Computed values

crystal & symmetry & case & method & remark & result \\
\hline
silica & - & (110) surface slab, ≈9-Å-thick layer & RPBE & - & electron affinity (EA) 4.17 eV \\
WMo$_2$ intermetallic & I4/mmm & $\mathrm{Ta_{Mo}}$, 1 out of 18 & GGA-PBEsol & - & DOS near E$_F$ (about ±0.4 eV) 0.568 states/eV per atom \\
sodium silver chloride Na$_2$Ag$_3$Cl$_5$ & C2/m & (010)-oriented surface, 3.9 Å thick film & PET-OMAD-S (machine-learned potential) & - & surface energy 0.21 J/m2 \\
CaZn$_5$ intermetallic & P6/mmm & - & GGA-PBEsol & doubtful & DOS near E$_F$ (about ±0.4 eV) 0.339 states/eV per atom \\
SnGeSi$_{14}$ & P$\bar{4}$2m & $\mathrm{Ga_{Si}}$ (site 5 of 5), 1 out of 28 & PBE0 & doubtful & total spin moment per cell 0.500 μB; maximum local spin moment 0.056 μB \\
niobium monosulfide & P$\bar{3}$m1 & - & GGA-PBEsol & - & DOS near E$_F$ (about ±0.4 eV) 0.607 states/eV per atom \\
indium scandium oxide InScO$_3$ & R3c & (11$\bar{2}$0)-oriented surface, 5.5 Å thick film & r²SCAN & - & electron affinity (EA) 4.22 eV \\
yttrium scandium aluminum nitride YSc$_3$AlN$_5$ & R3m & $\mathrm{S_{N}}$ (site 1 of 5), 1 out of 15 & GGA-PBEsol & doubtful: it includes the strain energy of another functional's geometry & substitution energy 1.14 eV \\
tetradymite-type Sb$_2$SeTe$_2$ & R$\bar{3}$m & 2D slab, 2-layer & HSE06+D3(BJ) & - & electron affinity (EA) 4.31 eV \\
ordered In$_{0.5}$Ga$_{0.5}$AlO$_3$ & Cm & neutral V$_\text{Al}$ center (6-fold site), simulation box of 30 atoms & PW91 & - & calculated widest gap in the density of states around E$_F$ 2.682 eV; calculated energy gap between occupied and unoccupied states 0.047 eV \\
hcp Ni & P63/mmc & (0001) surface, 8.2 Å film & GGA-PBE & - & DOS near E$_F$ (about ±0.2 eV) 2.082 states/eV per atom; spin polarization near E$_F$ -83.47 %; maximum local spin moment 0.654 μB \\
L12 PtPd$_3$ & - & - & GGA-PBE & - & Hill-averaged shear modulus G$_H$ 51.58 GPa; polycrystalline Young's modulus (Hill) 141.8 GPa; ΔE$_{mix}$ vs. Fm$\bar{3}$m Pt and Fm$\bar{3}$m Pd -22.94 meV atom⁻¹; VRH Poisson's ratio 0.375; longitudinal sound velocity v$_l$ (polycrystalline) 4.303 km s⁻¹; polycrystalline transverse sound velocity 1.924 km s⁻¹ \\